[r²SCAN] high-temperature clinoenstatite (MgSiO3) [C2/c], +3% biaxial strain in the (001) plane, other dimensions held (remark: doubtful): ΔE vs. the undeformed cell = 13.60 meV/atom
[PBE] ZnSnCTe [I212121], -1% biaxial strain in the (001) plane: ΔE vs. the undeformed cell = 1.759 meV/atom, mean in-plane stress σ∥ (positive = tensile) = -1.264 GPa
[rev-vdW-DF2] Sn6S [P-31c], under biaxial strain of +1% in the (0001) plane (remark: doubtful): ΔE vs. the undeformed cell = 1.279 meV/atom
[PBEsol+D3] β-BeO, under biaxial strain of +2% in the (001) plane: ΔE vs. the undeformed cell = 6.046 meV/atom, mean in-plane stress σ∥ (positive = tensile) = 6.938 GPa
[PET-OMAD-S (machine-learned potential)] Al3Sc2YN6 [C2/m], under biaxial strain of +2% in the (001) plane: ΔE vs. the undeformed cell = 11.38 meV/atom, mean in-plane stress σ∥ (positive = tensile) = 8.532 GPa
[MACE-MPA-0 (machine-learned potential)] Ga3PSb2 [Imm2], under biaxial strain of -1.2% in the (010) plane: ΔE vs. the undeformed cell = 2.733 meV/atom, mean in-plane stress σ∥ (positive = tensile) = -1.402 GPa
[SevenNet-l3i5 (machine-learned potential)] SnPb4Se5 [I4/mmm], under biaxial strain of -1.2% in the (001) plane: ΔE vs. the undeformed cell = 3.225 meV/atom, mean in-plane stress σ∥ (positive = tensile) = -1.495 GPa
[PBE] AgTe3 [Im-3m], -1.5% axial strain in the [111] direction: ΔE vs. the undeformed cell = 0.733 meV/atom, uniaxial tensile stress (negative in compression) = -0.538 GPa
[PBEsol] ordered W0.5Mo0.5O3 [P4/n], ε_biax = +2.4% in the (001) plane, all other strains zero (remark: doubtful): ΔE vs. the undeformed cell = 5.066 meV/atom
[PET-OMat-S (machine-learned potential)] ordered Zr0.5Ti0.5VO4 [C222], -0.5% axial strain in the [100] direction: ΔE vs. the undeformed cell = 0.129 meV/atom, uniaxial tensile stress (negative in compression) = -0.673 GPa
[PET-OMAD-S (machine-learned potential)] cubic perovskite ZrBaO3, +1.6% axial strain in the [111] direction: ΔE vs. the undeformed cell = 2.374 meV/atom, uniaxial tensile stress (negative in compression) = 3.234 GPa
[EDIP (force field)] 8H-SiC [P63mc], +1.6% biaxial strain in the (10-10) plane: ΔE vs. the undeformed cell = 7.940 meV/atom, mean in-plane stress σ∥ (positive = tensile) = 7.511 GPa
[MACE-MPA-0 (machine-learned potential)] CoCuLi4O4 [P2/m], ε_biax = +1% in the (001) plane, all other strains zero: ΔE vs. the undeformed cell = 1.444 meV/atom, mean in-plane stress σ∥ (positive = tensile) = 2.349 GPa
[GFN1-xTB (tight binding)] CuPt-ordered Ga0.5Al0.5As, -4.5% [0001] uniaxial strain, lateral dimensions fixed: ΔE vs. the undeformed cell = 17.09 meV/atom, uniaxial tensile stress (negative in compression) = -5.486 GPa
[PBEsol] ordered SrHf0.5Ti0.5O3 [Pmm2], ε_biax = +3% in the (010) plane, all other strains zero: ΔE vs. the undeformed cell = 22.37 meV/atom, mean in-plane stress σ∥ (positive = tensile) = 8.715 GPa
[PET-OMat-S (machine-learned potential)] NiTi7Si8 [Pm], under biaxial strain of -1.5% in the (001) plane: ΔE vs. the undeformed cell = 5.859 meV/atom, mean in-plane stress σ∥ (positive = tensile) = -4.341 GPa
[PBE] KO3Br [R3m], +0.8% axial strain in the [1-100] direction: ΔE vs. the undeformed cell = 0.056 meV/atom, uniaxial tensile stress (negative in compression) = 0.227 GPa
[r²SCAN] In3Se2S, 2D sheet, isotropic in-plane strain of +1%: ΔE vs. the undeformed cell = 1.544 meV/atom, average in-plane stress (tensile positive) = 0.746 N/m
[PBEsol] Ba2CuO2Cl [R-3m], -2% biaxial strain in the (0001) plane: ΔE vs. the undeformed cell = 5.332 meV/atom, mean in-plane stress σ∥ (positive = tensile) = -1.676 GPa
[rVV10] ordered WSe0.5Te1.5 [P3m1], ε_biax = +3.6% in the (0001) plane, all other strains zero: ΔE vs. the undeformed cell = 30.56 meV/atom, mean in-plane stress σ∥ (positive = tensile) = 5.019 GPa
[PBEsol] Si2CGe [Cm], under biaxial strain of -2.4% in the (010) plane (remark: doubtful): ΔE vs. the undeformed cell = 12.72 meV/atom
[PET-OMat-S (machine-learned potential)] AlGaO3 [R3c], under biaxial strain of -1.2% in the (0001) plane: ΔE vs. the undeformed cell = 4.042 meV/atom, mean in-plane stress σ∥ (positive = tensile) = -5.914 GPa
[PET-OMat-S (machine-learned potential)] CdO [F-43m], +1.5% biaxial strain in the (001) plane: ΔE vs. the undeformed cell = 1.286 meV/atom, mean in-plane stress σ∥ (positive = tensile) = 0.799 GPa
[PET-OMat-S (machine-learned potential)] NiCoFe4 [Pm], +4.5% [100]/[010] shear strain: ΔE vs. the undeformed cell = 4.641 meV/atom, τ = 2.869 GPa